DFT results

crystal  system  theory  remark  result
V_O near the a-Al₂O₃/a-InGaZnO₄ interface  a-Al₂O₃ side, 3.1 Å from interface 2, site with 3 Al nearest neighbors  HSE06 hybrid DFT  one site in one model; one charge is only metastable; not converged with the cell's size; a lower structure may be missing; this method missed its lab check  (+2/+1) charge transition level above the a-InGaZnO₄ VBM 4.20 eV; CTL (+2/+1) depth below the a-InGaZnO₄ CBM -1.58 eV; (+2/+1) charge transition level above the a-Al₂O₃ VBM 3.96 eV; CTL (+2/+1) depth below the a-Al₂O₃ CBM 1.48 eV; (+2/0) charge transition level above the a-InGaZnO₄ VBM 3.87 eV; CTL (+2/0) depth below the a-InGaZnO₄ CBM -1.25 eV
interstitial H near a-SiO₂ on a-InGaZnO₄, model 2  depth of 0.4 Å in amorphous SiO₂ from interface 2, 1 O neighbor(s) in charge state +1, 1 Zn neighbor(s) in charge state -1  TASK  one site in one model; its depth differs with its charge; the same calculation in HSE06 missed its lab check  (+1/-1) charge transition level above the a-InGaZnO₄ VBM 2.46 eV